{"formula": "NbInPb", "sg": "Cmcm", "case": "on the lattice of NbInSn", "xc": "BEEF-vdW", "density of states within about 0.2 eV of the Fermi level [states/eV per atom]": 0.439}
{"formula": "Ni2AuIn", "sg": "P4/mmm", "xc": "r2SCAN", "density of states within about 0.2 eV of the Fermi level [states/eV per atom]": 0.309, "shear modulus (Hill average) [GPa]": 64.46, "Young's modulus (Hill average) [GPa]": 171.0, "elastic constant C11 [GPa]": 241.8, "elastic constant C12 [GPa]": 115.6, "elastic constant C13 [GPa]": 141.2}
{"formula": "Ru₃WSi₄", "sg": "R3", "xc": "GAM", "density of states within about 0.2 eV of the Fermi level [states/eV per atom]": 0.534}
{"formula": "LiMn3S4F2", "sg": "P-3m1", "case": "-2% uniaxial strain along [11-20]", "xc": "r2SCAN", "density of states within about 0.2 eV of the Fermi level [states/eV per atom]": 0.249, "spin polarisation near the Fermi level [%]": 92.23, "largest spin moment on one atom [μB]": 4.145}
{"formula": "V2Pt3", "sg": "I4/mmm", "xc": "AM05", "density of states within about 0.2 eV of the Fermi level [states/eV per atom]": 0.667}
{"formula": "hcp Ir", "sg": "P63/mmc", "measured": "Ir (Fm-3m): shear modulus = 209.86 GPa, Young's modulus = 524 GPa (bulk value)", "xc": "LDA", "density of states within about 0.2 eV of the Fermi level [states/eV per atom]": 1.134, "shear modulus (Hill average) [GPa]": 167.6, "Young's modulus (Hill average) [GPa]": 441.5, "elastic constant C11 [GPa]": 687.6, "elastic constant C12 [GPa]": 240.0, "elastic constant C13 [GPa]": 268.5}
{"formula": "ZrV3C4", "sg": "Pm-3m", "xc": "WC", "density of states within about 0.2 eV of the Fermi level [states/eV per atom]": 0.546}
{"formula": "PdTa", "sg": "P4/nmm", "case": "-3% biaxial strain in the (001) plane", "xc": "r2SCAN", "density of states within about 0.2 eV of the Fermi level [states/eV per atom]": 0.495, "energy relative to the unstrained cell [meV/atom]": 26.64, "mean in-plane stress, positive in tension [GPa]": -8.102}
{"formula": "Al₃Co", "sg": "P4/mmm", "case": "on the lattice of TiAl3", "xc": "AM05", "density of states within about 0.2 eV of the Fermi level [states/eV per atom]": 0.490, "mean Fermi velocity [10⁵ m/s]": 5.861}
{"formula": "Sc4ZrRh", "sg": "P4/mmm", "xc": "AM05", "density of states within about 0.2 eV of the Fermi level [states/eV per atom]": 1.324}
{"formula": "LuBaTe₂", "sg": "R3̄m", "xc": "LDA", "density of states within about 0.2 eV of the Fermi level [states/eV per atom]": 0.425, "mean Fermi velocity [10⁵ m/s]": 6.090}
{"formula": "Al5N2As3", "sg": "Imm2", "case": "on the lattice of Ga5N2As3", "xc": "r2SCAN", "density of states within about 0.2 eV of the Fermi level [states/eV per atom]": 0.036}